DFT results

rev-vdW-DF2 gives a bilayer of α-In2Se3-type Ga2Te3 (fourfold side down) sliding from AbBcA BcCaB to AbBcA CaAbC stacking (bottom-up stacking notation, uppercase anions) (remark: not checked against measurements; a layer's own planes slip at some shifts, so it may keep its form only by symmetry) a lattice parameter fixed to that of the isolated monolayer of 4.119 Å.
LDA gives MoSSe bilayer sliding from AbA BcB to AbA CaC stacking, lower layer S-Mo-Se and upper layer Se-Mo-S from the bottom (biaxially strained by +2%, stacking written from the bottom layer up, anion sites capitalized) (remark: not checked against measurements) a lattice parameter fixed to that of the isolated monolayer at the same strain of 3.245 Å, a change in the electrostatic potential step (top vacuum minus bottom vacuum) of 123.5 mV, a half the magnitude of the change in 2D out-of-plane polarization on switching of 0.547 pC/m, an energy barrier for interlayer sliding of 19.78 meV per unit cell, an energy barrier per unit area for interlayer sliding of 2.169 meV/Å² and a maximum shear stress along the interlayer sliding path of 593 MPa.
LDA gives a 4-layer stack of MoSi2N4 in AbBcBbA CaAbAaC AbBcBbA BcCaCcB stacking (bottom-up stacking notation, uppercase anions) (remark: not checked against measurements) a lattice parameter fixed to that of the isolated monolayer of 2.878 Å, an electrostatic potential offset between vacuum plateaus (top minus bottom) of 136.5 mV and an out-of-plane 2D polarization (positive upward) of 1.209 pC/m.
r²SCAN+rVV10 gives a 6-layer stack of BN in Ab Bc Ca Ab Ca Bc stacking (bottom-up stacking notation, uppercase anions) a lattice parameter fixed to that of the isolated monolayer of 2.498 Å, an electrostatic potential offset between vacuum plateaus (top minus bottom) of 125.1 mV and an out-of-plane 2D polarization (positive upward) of 1.108 pC/m.
LDA predicts that a parallel bilayer of GaSe-type AlS on HfS2 sliding from AbC AbbA to AbC BccB stacking (atomic planes listed from the bottom, A/B/C for anions, layers strained to share one in-plane unit cell) (remark: not checked against measurements) has a unit-cell parameter of 3.538 Å, a change in the electrostatic potential step (top vacuum minus bottom vacuum) of -79.5 mV, a half the magnitude of the change in 2D out-of-plane polarization on switching of 0.352 pC/m, a sliding barrier out of AbC AbbA stacking of 22.63 meV per unit cell, a ΔE/A for sliding out of AbC AbbA stacking of 2.088 meV/Å² and a ΔE_slide out of AbC BccB stacking of 4.70 meV per unit cell.
optB86b-vdW gives a bilayer of HfSSe (S-Hf-Se from the bottom) on HfSSe (Se-Hf-S from the bottom) sliding from AcB CaB to AcB AbC stacking (bottom-up stacking notation, uppercase anions) (remark: not checked against measurements) a lattice parameter fixed to that of the isolated monolayer of 3.669 Å, a change in the electrostatic potential step (top vacuum minus bottom vacuum) of 48.7 mV, a half the magnitude of the change in 2D out-of-plane polarization on switching of 0.215 pC/m, a 2D elastic stiffness constant C11 of the monolayer of 78.3 N/m and a 2D elastic stiffness constant C12 of the monolayer of 15.2 N/m.
LDA predicts that an antiparallel two-layer stack whose upper MgBr2 layer glides over the lower HfSe2 layer from AbC AcB to AbC BaC stacking order (atomic planes listed from the bottom, A/B/C for anions, layers strained to share one in-plane unit cell) (remark: not checked against measurements) has a unit-cell parameter of 3.703 Å, a change in the electrostatic potential step (top vacuum minus bottom vacuum) of -80.0 mV, a half the magnitude of the change in 2D out-of-plane polarization on switching of 0.354 pC/m, a sliding energy barrier from AbC AcB stacking of 17.41 meV per unit cell, a sliding barrier per area out of AbC AcB stacking of 1.466 meV/Å² and a sliding energy barrier from AbC BaC stacking of 6.17 meV per unit cell.
rev-vdW-DF2 gives an antiparallel bilayer of CdI2-type ZnCl2 on PtS2 sliding from AbC AcB to AbC BaC stacking (atomic planes listed from the bottom, A/B/C for anions, layers strained to share one in-plane unit cell) (remark: not checked against measurements) a unit-cell parameter of 3.548 Å, a change in the electrostatic potential step (top vacuum minus bottom vacuum) of -77.7 mV, a half the magnitude of the change in 2D out-of-plane polarization on switching of 0.344 pC/m and a peak interlayer shear stress out of AbC AcB stacking of 292 MPa.
rev-vdW-DF2 gives an antiparallel bilayer of CdI2-type ZnBr2 on ZrSe2 sliding from AbC AcB to AbC BaC stacking (sites lettered from the bottom, anions in capitals, strained to a common lattice) (remark: not checked against measurements) a unit-cell parameter of 3.759 Å, a change in the electrostatic potential step (top vacuum minus bottom vacuum) of -82.0 mV and a half the magnitude of the change in 2D out-of-plane polarization on switching of 0.363 pC/m.
optB86b-vdW gives SnSSe(Se-Sn-S)/PtSe2 on sliding AbC AcB → AbC BaC, SnSSe on top and its atoms listed from the bottom (atomic planes listed from the bottom, A/B/C for anions, layers strained to share one in-plane unit cell) (remark: not checked against measurements) a unit-cell parameter of 3.729 Å, a change in the electrostatic potential step (top vacuum minus bottom vacuum) of -209.9 mV and a half the magnitude of the change in 2D out-of-plane polarization on switching of 0.929 pC/m.
rev-vdW-DF2 predicts that a 5-layer stack of InSe in AbbA CaaC BccB CaaC AbbA stacking (bottom-up stacking notation, uppercase anions) (remark: not checked against measurements) has a lattice parameter fixed to that of the isolated monolayer of 4.035 Å, an electrostatic potential offset between vacuum plateaus (top minus bottom) of 0.0 mV and an out-of-plane 2D polarization (positive upward) of 0.000 pC/m.
LDA predicts that an antiparallel bilayer of PbCl2 in the CdI2 structure undergoing interlayer sliding from AbC AcB to AbC BaC stacking (bottom-up stacking notation, uppercase anions) (remark: not checked against measurements) has a lattice parameter fixed to that of the isolated monolayer of 4.221 Å, a change in the electrostatic potential step (top vacuum minus bottom vacuum) of 226.4 mV, a half the magnitude of the change in 2D out-of-plane polarization on switching of 1.002 pC/m, an energy barrier for interlayer sliding of 28.94 meV per unit cell, an energy barrier per unit area for interlayer sliding of 1.876 meV/Å² and a maximum shear stress along the interlayer sliding path of 411 MPa.